Formula & System & Theory & Remark & Result \\
\hline
low-density a-InGaZnO4 model with ρ = 5.24 g·cm⁻³ & In atom (bonded to 4 O; 2.68 Å from the defect) at an O vacancy holding two H (charge +2; as one H on metal and a hydroxyl; the missing O was bonded to 2 Ga and 1 Zn; nearest metals Ga at 1.9 Å, Ga at 1.9 Å, Zn at 2.6 Å, In at 3.6 Å and Ga at 3.8 Å) & LAK on r2SCAN geometries & such values missed their lab check, which had only other elements; a learned potential made the glass & quadrupole coupling C_Q of ¹¹⁵In 226 MHz \\
amorphous In-Ga-Zn oxide (In:Ga:Zn = 2:1:2) & In atom (bonded to 6 O at 2.09 to 2.46 Å), defect-free, quenched sample 2 & r²SCAN & such values missed their lab check, which had only other elements; a learned potential made the glass & quadrupole coupling C_Q of ¹¹⁵In 262 MHz; field-gradient asymmetry η 0.11 \\
amorphous In-Ga-Zn-O (In:Ga:Zn = 2:1:1) & In atom (bonded to 6 O at 2.13 to 2.47 Å), sample 7, generated by quenching, no defect introduced & LAK on r2SCAN geometries & such values missed their lab check, which had only other elements; a learned potential made the glass & quadrupole coupling C_Q of ¹¹⁵In -175 MHz \\
amorphous In2O3 (a-In2O3) & In atom (bonded to 5 O; to 6 O without the defect; 2.69 Å from the defect) at an O vacancy (charge +2; the missing O was bonded to 3 In; nearest metals In at 2.5 Å, In at 2.7 Å, In at 2.8 Å, In at 2.9 Å and In at 3.6 Å) & r²SCAN & such values missed their lab check, which had only other elements; a learned potential made the glass & quadrupole coupling C_Q of ¹¹⁵In 308 MHz; field-gradient asymmetry η 0.45 \\
amorphous In-Ga-Zn-O (In:Ga:Zn = 3:1:2) & In atom (bonded to 6 O at 2.11 to 2.35 Å), sample 5, generated by quenching, no defect introduced & LAK on r2SCAN geometries & such values missed their lab check, which had only other elements; a learned potential made the glass & quadrupole coupling C_Q of ¹¹⁵In 182 MHz \\
amorphous In-Ga oxide (In:Ga = 1:1) & In atom (bonded to 6 O at 2.11 to 2.44 Å), defect-free, quenched sample 4 & r²SCAN & such values missed their lab check, which had only other elements; a learned potential made the glass & quadrupole coupling C_Q of ¹¹⁵In 211 MHz; field-gradient asymmetry η 0.56 \\
In-Zn-O in the amorphous phase (In:Zn at. ratio 1:5) & In atom (bonded to 4 O; to 6 O without the defect; 2.59 Å from the defect) at an O vacancy (charge 0; the missing O was bonded to 3 In and 2 Zn; nearest metals In at 1.5 Å, Zn at 2.2 Å, Zn at 2.3 Å, In at 2.6 Å and In at 2.6 Å) & LAK on r2SCAN geometries & such values missed their lab check, which had only other elements; a learned potential made the glass & quadrupole coupling C_Q of ¹¹⁵In 103 MHz \\
amorphous In-Ga-Zn-O (In:Ga:Zn = 4:2:3) & In atom (bonded to 5 O; to 6 O without the defect; 2.56 Å from the defect) at an O vacancy (charge 0; the missing O was bonded to 3 In and 1 Zn; nearest metals Zn at 1.8 Å, In at 2.1 Å, In at 2.6 Å, In at 2.7 Å and Ga at 3.1 Å) & HSE06 on r2SCAN geometries & such values missed their lab check, which had only other elements; a learned potential made the glass & quadrupole coupling C_Q of ¹¹⁵In -214 MHz \\